* CuLa2SiN in No. 11: r2SCAN electronic DOS at the Fermi energy 0.37 per eV per atom
* NbMoRu in P4/nmm: r2SCAN absorptive part of the interband relative permittivity at 0.5 eV 69, absorptive part of the interband relative permittivity at 0.75 eV 55, absorptive part of the interband relative permittivity at 1 eV 58, absorptive part of the interband relative permittivity at 1.25 eV 43, absorptive part of the interband relative permittivity at 1.5 eV 53, absorptive part of the interband relative permittivity at 2 eV 46
* Cu2CdMnS4 in I-42m: r2SCAN J_s 0.22 T, spin polarization at the Fermi level 100 %
* In2Ag4CaBa in No. 166: r2SCAN indium 5p occupation number per atom 3.0, occupied In 5p band centre relative to E_F -2.11 eV